## ordered PdGeS₂Te₀.₅Se₀.₅ (Cm)
DSH results
calculated band gap Eg: 2.04 eV

## Au5In2Sb2 (P-3m1), (11-20) surface, 8.2 Å film
HSE06 results
calculated band gap Eg: 0.00 eV

## Pt₂In₃ (C2/m)
LDA results
calculated band gap Eg: 0.00 eV

## Fe₂PtNi₄ (Cm)
PBEsol results
calculated band gap Eg: 0.00 eV

## TaNi2Al2Ge (I4/mmm)
HSE06 results
calculated band gap Eg: 0.00 eV

## TaNbO₅ (P4/nmm)
HSE06 results
calculated band gap Eg: 4.18 eV

## CoS2Cl2 (C2/m)
HISS results
calculated band gap Eg: 1.83 eV

## Mg₂La₂N₂SO (Pm)
AM05 results
calculated band gap Eg: 0.69 eV